Computed values

| formula | space group | method | V/N [Å^3/atom] |
|---|---|---|---|
| LiCu3 | R-3m | AM05 | 11 |
| Ca4Pd3Cu | Pmm2, #25 | PET-OMAD-S (machine-learned potential) | 23 |
| Cd2Sn2SeS2Te | P4mm, #99 | SevenNet-l3i5 (machine-learned potential) | 26 |
| NaGeP | P63mc | SevenNet-l3i5 (machine-learned potential) | 22 |